the aqueous equilibrium [CoF3(H2O)3] ⇌ [CoF3(OH)(H2O)2]⁻ + H⁺; ωB97M-V/SMD//B3LYP-D4 with 12 explicit outer waters (remark: this method missed its lab check; the method's mean absolute error on like measurements is 1.6 log units; a species may have a lower form; a structure keeps a stray imaginary mode); pKa at 25 °C 8.5; standard Gibbs energy of reaction at 25 °C 48.3 kJ/mol